Computed values

crystal & symmetry & method & direct optical absorption onset E_onset at 1 μm⁻¹ [eV] & calculated E_onset − E_g [eV] & direct optical absorption onset E_onset at 10 μm⁻¹ [eV] & direct-transition absorption coefficient α(589 nm) [per μm] & ideal solar conversion efficiency of a 0.5 micron thick PV cell without phonon-assisted absorption [%] \\
\hline
FrAg2AuS2 & C2/m & r²SCAN+rVV10 shifted to the HSE06 gap & 3.15 & 0.58 & 3.33 & 0.00 & 2.6 \\
BiTeO₃F & P2₁/m & r²SCAN shifted to the HSE06 gap & 4.80 & 0.38 & 5.04 & 0.00 & 0.0 \\